Calculated properties

[r2SCAN+U+rVV10] (010) MnC₂H₃PO₆·2H₂O surface in #14: VBM depth below vacuum = 5.43 eV
[RPBE] (0001) Al4 B12 Co25 Li1 Ni15 Sr1 surface in #160: hydrogen adsorption energy calculated with the RPBE functional = -0.46 eV
[r2SCAN meta-GGA] Ag₅Nb₈O₂₄ (silver niobium oxide) in #16, point defect Va(O)⁰: net magnetic moment of the vacancy supercell relative to the pristine supercell = -2.02 Bohr magnetons
[r2SCAN meta-GGA] LiTl3Ag2Mg2Hg2S10 in C222, (100) surface: γ_surf = 0.42 J m⁻²
[r2SCAN meta-GGA] Ni₂₅Si₉ (nickel silicide) in #147: bulk modulus B0 = 225 GPa
[G0W0@r2SCAN (with r2SCAN's spin-orbit coupling added)] Cd2 F4 Pb2 S3 Sr1 in #5: calculated spin-orbit-corrected G0W0 minimum direct gap = 3.45 eV, calculated Eg,dir − Eg (G0W0+SOC) = 0.14 eV
[HSE06 hybrid DFT] Ge1 Si7 in #166: mean atomic volume = 20.4 Å3/atom
[r2SCAN meta-GGA] Zr-Fe-Co compound Zr₂Fe₃Co in #166: calculated energy band gap = 0.00 eV
[r2SCAN+rVV10] phosphorus(III) oxide (P₄O₆) in #63: self-trapped hole (STH) binding energy = 0.78 eV, depth of the hole polaron level = 1.85 eV
[r2SCAN meta-GGA] BeGeP2 in I-42d: bulk modulus B0 = 91 GPa
[HSE06 hybrid DFT] BiTa₃O₉ (bismuth tantalum oxide) in #164: calculated energy band gap = 4.15 eV
[r2SCAN meta-GGA] H1 Mo5 Se2 Ta1 Te6 in #144: theoretical density = 7.24 g cm⁻³, energy above the convex hull of competing phases = 60 meV atom⁻¹, cohesive energy (E_coh) = 4.19 eV per atom, total DOS at the Fermi energy = 0.55 per eV per atom
[r2SCAN+rVV10] Ca₂ZnSb₂ (calcium zinc antimonide) in #122, (101) facet: γ_surf = 0.82 J m⁻²
[r2SCAN meta-GGA] Hf₂Ti₄N₅ (hafnium titanium nitride) in #12: shear modulus = 147 GPa, Young's modulus = 364 GPa
[r2SCAN+rVV10] (112) As1 B2 P1 surface in #115: VBM depth below vacuum = 5.55 eV
[r2SCAN meta-GGA] K2Os2O9 in P-1: mean atomic volume = 15.7 Å3/atom